## orthorhombic Ti₂NbN₃ [Pmmm]
DFT (LDA) results
average DOS within approximately ±0.4 eV of the Fermi level: 0.444 states/eV per atom

## trigonal Zr₁₀AlGaSn₆ [P3̄1m]
DFT (LDA) results
average DOS within approximately ±0.4 eV of the Fermi level: 0.630 states/eV per atom